ZrZnSn<sub>2</sub> (space group P4/mmm), at 1.5 GPa; DFT-PBEsol (remark: without LO-TO splitting); highest zone-center phonon 193 cm-1
ScNbRh<sub>4</sub> (space group F-43m); PET-OMat-S (machine-learned potential); volume 16 Å³/atom
In<sub>5</sub>AlSb<sub>3</sub>As<sub>3</sub> (space group P3m1); DFT-PBEsol; calculated band gap 0.0 eV
SrLiAs (space group P-6m2); PET-OMat-S (machine-learned potential) (remark: without LO-TO splitting); highest zone-center phonon 387 cm-1
Ca3AlN3 (space group P4/mmm); PET-MAD-S 1.6 (machine-learned potential); bulk modulus 76 GPa
V<sub>6</sub>Mo (space group R-3), +1.5% biaxial strain in the (0001) plane; DFT (r2SCAN) (remark: doubtful: two programs disagree under PBEsol); shortest distance from V to its first shell of neighbours 2.568 Å
BeZnCd<sub>4</sub>S<sub>6</sub> (space group Cm); DD-r2SCANH; calculated band gap 3.3 eV
CdLa<sub>2</sub>PbO<sub>6</sub> (space group R3); DFT (LDA) (remark: without LO-TO splitting); highest zone-center phonon 548 cm-1
TiIr<sub>3</sub> (space group P6<sub>3</sub>/mmc); r2SCAN+SOC; density of states within about 0.2 eV of the Fermi level 0.833 states/eV per atom
Ru<sub>2</sub>GeZn (space group P4/mmm); hybrid DFT (HSE06) (remark: without LO-TO splitting); highest zone-center phonon 227 cm-1
MgCd<sub>2</sub>Zn<sub>5</sub>Se<sub>8</sub> (space group P3m1); SCAN0; calculated band gap 2.9 eV
ditantalum nitride (space group P6<sub>3</sub>/mmc); DFT-PBEsol; formation energy -0.8 eV/atom [measured: Ta2N (hexagonal L'3, P63/mmc): formation enthalpy = -0.935 eV/atom (298 K)]
Ta<sub>2</sub>Hf<sub>5</sub> (space group I4/mmm); rev-vdW-DF2; calculated band gap 0.0 eV
Ta<sub>2</sub>V<sub>3</sub>Ge (space group R-3m); WC; volume 15 Å³/atom
Ga<sub>4</sub>P<sub>2</sub>AsSb (space group P-4m2); DFT-PBEsol; elastic constant C13 50.10 GPa; elastic constant C33 111.7 GPa; elastic constant C44 52.62 GPa; Poisson's ratio (Hill average) 0.247; Vickers hardness (empirical estimate) 6.512 GPa; longitudinal speed of sound in a polycrystal 5.107 km/s
chalcopyrite zinc tin phosphide, +2% biaxial strain in the (001) plane; hybrid DFT (HSE06); calculated smallest direct gap 1.548 eV [measured: unstrained ZnSnP2 (I-42d): band gap = 1.45 eV (298 K)]